Within r²SCAN+rVV10, a bilayer of GaSe-type Ga2SSe (Se-Ga-Ga-S from the bottom) on H-MoTe2 in AbA CaaC stacking (sites lettered from the bottom, anions in capitals, strained to a common lattice) (remark: not checked against measurements) is found to have an energy relative to AbA BccB stacking of 7.26 meV per unit cell, a vertical distance between the nearest atomic planes of adjacent layers of 3.494 angstrom, a ΔV (top vacuum − bottom vacuum) of -131.6 mV, an interlayer shear mode (SM) frequency for rigid layers of 12.5 cm⁻¹, a rigid-layer LBM frequency of 24.4 cm⁻¹ and an electron transfer from the bottom layer to the top layer of -1.97 ×10¹² cm⁻².
a parallel bilayer of GaS on H-MoTe2 midway between AbA BccB and AbA CaaC stacking (sites lettered from the bottom, anions in capitals, strained to a common lattice) was studied in rev-vdW-DF2 (remark: not checked against measurements; sensitive to the choice of valence shells), where its energy relative to AbA BccB stacking equals 21.54 meV per unit cell and its vertical distance between the nearest atomic planes of adjacent layers equals 3.433 angstrom.